First-principles data

Crystal & Symmetry & System & Functional & Remark & Result \\
\hline
WMnFeAl & No. 216 & neutral Mn-on-W antisite, 32-atom cell & DFT (r2SCAN) & doubtful: the run may have ended in a false, metastable or unconverged electronic or spin state & mean density of states in a window of roughly ±0.4 eV centred on E_F 0.668 states/eV per atom; spin polarisation of the electronic states near the Fermi level 6.60 %; total spin moment m_s of the cell 18.98 μ_B; maximum atom-resolved spin moment 3.489 μ_B \\
nickel carbide (Ni3C) & No. 167 & - & vdW-DF-C09 & - & mean density of states in a window of roughly ±0.4 eV centred on E_F 0.629 states/eV per atom \\
Mn4Al3Ga9 & P2/m & - & DFT (PBEsol) & - & mean density of states in a window of roughly ±0.4 eV centred on E_F 0.399 states/eV per atom; spin polarisation of the electronic states near the Fermi level 12.53 %; maximum atom-resolved spin moment 0.959 μ_B; energy relative to the composition-weighted average of MnGa3 and MnAl3 in their P42/mnm forms 12.32 meV per atom \\
Pd12InSb3 & P4/mmm & Cd substituting for Sb (site 1 of 2), 1 in 6 & DFT (PBEsol) & - & mean density of states in a window of roughly ±0.4 eV centred on E_F 0.360 states/eV per atom \\